DFT results

CuInSTe (I212121), +1.2% shear strain between [100] and [010]
functional: AM05
energy relative to the unstrained cell: 0.361 meV/atom
shear stress: 0.381 GPa

Ni3CoSi8 (#12), -0.75% biaxial strain parallel to (010)
functional: GGA-PBE
longest distance from Si to its first shell of neighbours: 2.708 Å
strain normal to the (010) plane: 0.590 %

RhLi (#187)
functional: r²SCAN
remark: doubtful
mean Fermi velocity: 3.611 10⁵ m/s

Os2Ti (#194)
functional: PET-MAD-S 1.6 (machine-learned potential)
volume: 15.6 Å³ per atom